LaScMgZn (space group P4mm)
functional: r²SCAN
unscreened Drude plasma energy: 2.78 eV
lowest principal unscreened plasma frequency: 2.62 eV
lowest volume plasmon energy Ep: 11.58 eV
plasmonic quality factor −ε1/ε2 at 633 nm: 0.43
solar-weighted absorptance of an optically thick sample: 37 %
daylight transmittance of a 10 nm film: 27 %

Sr2Pt (space group C2/m)
functional: r2SCAN+rVV10
unscreened Drude plasma energy: 2.60 eV
lowest principal unscreened plasma frequency: 2.40 eV
lowest volume plasmon energy Ep: 7.32 eV
plasmonic quality factor −ε1/ε2 at 633 nm: 0.36
solar-weighted absorptance of an optically thick sample: 48 %
daylight transmittance of a 10 nm film: 49 %

YZrRu2 (space group Fm-3m)
functional: r²SCAN
unscreened Drude plasma energy: 6.01 eV
lowest volume plasmon energy Ep: 11.70 eV
solar-weighted absorptance of an optically thick sample: 44 %
daylight transmittance of a 10 nm film: 30 %
average interband ε₂ between 800 and 2500 nm: 16

La2BeSiN (space group P21/m)
functional: r²SCAN
unscreened Drude plasma energy: 2.30 eV
lowest principal unscreened plasma frequency: 1.36 eV
lowest volume plasmon energy Ep: 12.84 eV
solar-weighted absorptance of an optically thick sample: 59 %
daylight transmittance of a 10 nm film: 41 %
width of the hyperbolic region: 0.00 eV